I3OSc2 [C2/m] / r2SCAN+rVV10 / heat of formation: -2.1 eV atom⁻¹
hafnium diantimonide (HfSb2) [Pnnm], no spin / r2SCAN+rVV10 / heat of formation: -0.5 eV atom⁻¹
Fe2Ge2Y [I4/mmm] / DFT (r2SCAN) / heat of formation: -0.5 eV atom⁻¹
Al2SiTe [I-42d] / r2SCANh / heat of formation: -0.2 eV atom⁻¹
AsSbSe2Te [R3m] / r2SCAN+rVV10 / heat of formation: -0.2 eV atom⁻¹
NaAsTeO6 [P-31c] / DFT (r2SCAN) / heat of formation: -1.4 eV atom⁻¹
AlGe3Ni2 [P-4m2] / DFT (r2SCAN) / heat of formation: -0.3 eV atom⁻¹
AsSe2 [C2] / r2SCAN+rVV10 / heat of formation: -0.1 eV atom⁻¹
Ni3As2 [P-4m2] / DFT (r2SCAN) / heat of formation: -0.2 eV atom⁻¹
AlC3Ge3N [Pm] / DFT (r2SCAN) / heat of formation: 0.0 eV atom⁻¹
Sn2Te5 [C2/m] / DFT (r2SCAN) / heat of formation: -0.1 eV atom⁻¹
Al2NSc6 [Fm-3m] / DFT (PBEsol) / heat of formation: -0.7 eV atom⁻¹
CaNb3O6 [Immm] / r2SCAN+rVV10 / heat of formation: -2.9 eV atom⁻¹
Cu4Si3Y [P4/mmm] / DFT (r2SCAN) / heat of formation: -0.4 eV atom⁻¹
Bi6O16P2Ti [C2] / hybrid DFT (HSE06) / heat of formation: -1.8 eV atom⁻¹
Zr5CuIn3 [P-62m] / DFT (r2SCAN) / heat of formation: -0.3 eV atom⁻¹
BaLaSmCuO5 [Cmmm] / r2SCAN+rVV10 / heat of formation: -3.0 eV atom⁻¹
Al8Fe2La [Pbam] / DFT (r2SCAN) / heat of formation: -0.4 eV atom⁻¹
Sr2DyMoO6 [P21/c] / hybrid DFT (HSE06) / heat of formation: -2.9 eV atom⁻¹
Cs2CuNbTe4 [Fddd], no spin / r2SCAN+rVV10 / heat of formation: -0.8 eV atom⁻¹
CrMnSc [Amm2] / DFT (PBEsol) / heat of formation: 0.0 eV atom⁻¹
Cu2In3Y3 [P-62m] / r2SCAN+rVV10 / heat of formation: -0.5 eV atom⁻¹
cadmium orthosilicate (Cd2SiO4) [Pnma] / hybrid DFT (HSE06) / heat of formation: -1.9 eV atom⁻¹
Ni5Ge [P4/mmm] / DFT (r2SCAN) / heat of formation: -0.1 eV atom⁻¹